First-principles data

methanol adsorbed on clean Ta(110), coverage 0.81 per nm², reacted: split into CH3O (on Ta) and H (on Ta), 1 O-H bond opened by r2SCAN+rVV10 (remark: this method missed its lab check; other products may be lower) → reactive adsorption energy from the gas (negative if exothermic) -3.76 eV
gaseous ReO(OMe), name: methoxooxorhenium by ωB97M-V without VV10//ωB97X-D3(BJ) (remark: not checked against measurements) → mean static electronic polarizability 10.2 Å³
HCOOH* dissociation into HCO* and OH* on F-precovered Mo(110) (10.7 F/nm²), periodic surface cell of 1.12 square nanometres by optB88-vdW//rev-vdW-DF2 (remark: not checked against measurements; the layer rearranges into a higher form than its reference, and a lower one may exist; the layer has a lower arrangement that the search missed) → reaction energy (each species adsorbed separately) -1.53 eV
gas-phase protolysis Ni(CH2CHCH2)Cp + HI → Ni(CH2CHCH2)I + CpH by ωB97X-D3(BJ) → Ni-C distance (reacting bond in the first reactant) 2.08 Å, Ni-C Mayer bond order (reacting bond in the first reactant) 1.74, Hirshfeld charge on the Ni in the first reactant 0.10 e, H-I distance (reacting bond in the second reactant) 1.61 Å, H-I Mayer bond order (reacting bond in the second reactant) 0.99
MoSi₂ (No. 139), substrate-free layer, 1.13 nm thick, parallel to the (110) plane, thickness of 5 atomic planes by RPBE on rescaled r2SCAN geometries (remark: this method missed its lab check on elements' work functions) → work function 4.02 eV
HI on the Ni/Si-terminated (111) surface of NiSi by optB88-vdW//rev-vdW-DF2 (remark: the same calculation in rev-vdW-DF2 missed its lab check on binding energies; some starts fell apart, so it may be short-lived) → harmonic free energy of adsorption at 10 Pa (200 °C) 0.63 eV, harmonic free energy of adsorption at 10 Pa (300 °C) 0.84 eV, harmonic free energy of adsorption at 10 Pa (400 °C) 1.04 eV
COOH(ads) → COH(ads) + O(ads) on the Rh(211) surface by harmonic transition-state theory on RPBE//rev-vdW-DF2 → log10 of the forward rate constant in s⁻¹ (200 °C) -6.0, log10 of the forward rate constant in s⁻¹ (300 °C) -2.8, log10 of the forward rate constant in s⁻¹ (400 °C) -0.5, log10 of the backward rate constant in s⁻¹ (300 °C, per site at unit coverages) -2.1
Al(acac)(CH₃)* → Al(CH₃)* + acac* on the Al/Sc-terminated Al₃Sc(111) surface, acac: acetylacetonate by optB88-vdW//rev-vdW-DF2 (remark: this method puts whole depositions too far uphill) → reaction energy (each species adsorbed separately) 0.20 eV
4H-SiC (No. 186), gold interstitial defect, at the global minimum of its migration energy profile by HSE06 (remark: a rival form or path lies close; not checked against measurements) → relaxation volume (charge +1, Fermi level at the valence band top) 20.9 Å³, relaxation volume (charge +1, Fermi level at the conduction band bottom) 21.2 Å³
aqueous cleavage of the In-O bond of In(OH)2(H2O)-OZn(OH)(H2O)2 (a cluster model of an oxide of In, Ga, Zn or Sn, such as IGZO or ITO) by H2O2 (keeping its O-O bond), 3 additional explicit waters, etchant concentration 1 mol/L, via initial coordination of the entering group to the metal by B3LYP-D4/C-PCM (remark: this method missed its lab check; the metal has fewer neighbors than in many solids, so may react far more easily than its film; the metal may hold too few waters; ωB97M-V's barriers on metals are below measured ones; forms with a further bridge, which can be much lower, were left out) → Gibbs energy rise at 25 °C (between the two points that set ωB97M-V's barrier) 36.2 kJ/mol
hydroxylated α-Al2O3(0001), with 15.3 bridging OH per nm², C atom (in C10H14IrO4; bonded to O and 2 C; C-O 1.28 Å, C-C 1.40 to 1.50 Å; one of 2 alike) of the adsorbed product of the step O-H* + Ir(acac)3 → O-Ir(acac)2* + Hacac, coverage 0.73 per nm² by r2SCAN on r2SCAN+rVV10 geometries (remark: the product may have lower forms; less sure, as electrons probably drifted into a level that the hole pulls down) → Bader charge of C (with the core hole, counting its charge) -0.41 e, adsorbate's gain of Bader electrons with the core hole (which overstates the charge transfer) 0.25
single gas-phase pair of neutral S and Pd atoms, lowest-lying state found, measured from the free-atom dissociation limit by scalar-relativistic ωB97M-V (remark: not checked against measurements) → interaction energy (0.25 Å apart) 7915.3 eV, interaction energy (0.3 Å apart) 5249.7 eV, interaction energy (0.35 Å apart) 3648.4 eV, interaction energy (0.4 Å apart) 2549.5 eV, interaction energy (0.45 Å apart) 1823.7 eV, interaction energy (0.5 Å apart) 1339.9 eV
the reaction NiCl* → Ni* + Cl* on Ni(111) by rev-vdW-DF2 (remark: this method puts whole depositions too far uphill) → reaction energy (each species adsorbed separately) 0.01 eV
a 4-atom Bi cluster on monolayer WSe2, unreacted with the surface by r2SCAN+rVV10 (remark: this method missed its lab check) → energy of the heaped or upright form less the flat-lying form -1.56 eV
amorphous mixed oxide of indium, gallium and zinc in the atomic proportions 1:3:2, O atom (neighbours Ga at 1.82 Å (which has 4 O), Zn at 1.94 Å (4 O), Zn at 1.98 Å (4 O); 2.89 Å from the defect) at an O vacancy (charge +2; the missing O was bonded to 3 Ga; nearest metals Ga at 2.3 Å, Ga at 2.6 Å, Ga at 2.8 Å, Ga at 2.8 Å and Zn at 2.9 Å), spectrum broadened by 1 eV, photon energies calibrated using the experimental ZnO peak by r2SCAN with half a core hole (remark: not checked against measurements; a learned potential made the glass) → peak cross-section of the O K-edge absorption (1st of 4 peaks) 1.22 Mb, peak cross-section of the O K-edge absorption (2nd of 4 peaks) 1.17 Mb, peak cross-section of the O K-edge absorption (3rd of 4 peaks) 0.54 Mb, peak cross-section of the O K-edge absorption (4th of 4 peaks) 0.56 Mb
gaseous AlEt2, name: diethylaluminium by ωB97M-V//ωB97X-D3(BJ) → adiabatic ionization energy 5.90 eV
amorphous Si₃N₄ surface with 4.3 NH₂ nm⁻² and 4.3 NH nm⁻², reaction [C4H7O2]* + Mo(CO)6 → [C4H7O2]Mo(CO)5* + CO at a full inhibitor layer of butanoic acid (bound by nPrCOOH + NH2* → C4H7O2* + NH3; 4.3 per nm²), in-plane cell area 1.16 nm², pressure of the gas 10 Pa by transition-state theory on optB88-vdW//r2SCAN+rVV10 (remark: not checked against measurements; its edge-sharing tetrahedra may be unusually reactive; one patch of a glass that a learned potential made; the slab has a lower form; with estimated vibrations) → log10 of the net rate per site in s⁻¹, ignoring competing reactions (150 °C) -8.7, log10 of the net rate per site in s⁻¹, ignoring competing reactions (250 °C) -7.1, log10 of the net rate per site in s⁻¹, ignoring competing reactions (350 °C) -6.0
electron-impact fragmentation of VO₂Br gas into the cation VO₂⁺ and the atomic anion Br⁻ by PBE0-D3(BJ)//ωB97X-D3(BJ) (remark: not checked against measurements) → thermochemical threshold energy at 0 K 9.05 eV
an isolated pair of neutral F and Sc atoms, lowest electronic state found, head-on collision, by centre-of-mass energy by scalar-relativistic MP2 (remark: not checked against measurements) → distance of closest approach (at 1000 eV) 0.3761 Å, distance of closest approach (at 3000 eV) 0.2308 Å
gas-phase dissociative electron attachment e⁻ + SiMe3(NMe2) → SiMe2(NMe2)⁻ + CH3 by PBE0-D3(BJ)//ωB97X-D3(BJ) (remark: not checked against measurements) → thermochemical threshold energy at 0 K 3.00 eV
amorphous In-Ga-Zn oxide (In:Ga:Zn = 4:2:3), In atom (bonded to 5 O; 3.57 Å from the defect) at an O vacancy holding two H (charge +2; as one H on metal and a hydroxyl; the missing O was bonded to 2 In and 2 Ga; nearest metals Ga at 1.8 Å, Ga at 2.2 Å, In at 2.4 Å, In at 2.5 Å and Zn at 3.5 Å) by r2SCAN (remark: such values missed their lab check, which had only other elements; a learned potential made the glass) → quadrupole coupling C_Q of ¹¹⁵In -159 MHz, field-gradient asymmetry η 0.45
Zr(NEtMe)4 adsorbed on Ru(0001), with a quarter layer of O in hcp hollows (2×2), not dissociated, surface concentration 0.57E14 cm-2 by r2SCAN+rVV10 (remark: not checked against measurements) → adsorption energy (negative if bound) -3.01 eV
scission of surface-bound Al(CH₃)₃Cl into surface-bound Al(CH₃)₂Cl and CH₃ on Cu(111) by rev-vdW-DF2 (remark: this method missed its lab check) → activation barrier from the adsorbed reactant 0.30 eV
gas-phase reaction CrF2 → CrF + F by a collision-limit estimate on PBE0-D3(BJ) (remark: not checked against measurements) → log10 of an upper bound on the high-pressure rate constant in s⁻¹ (200 °C) -37.3, log10 of an upper bound on the high-pressure rate constant in s⁻¹ (300 °C) -28.0, log10 of an upper bound on the high-pressure rate constant in s⁻¹ (400 °C) -21.5